We ran r2SCAN on Ti2MnFeIr2Ga2 in P-4m2 and found that its mean atomic volume is 14.0 Å3/atom. When K6AlBi3 in P21/m is calculated with r²SCAN+rVV10, the mean atomic volume is 38.0 Å3/atom.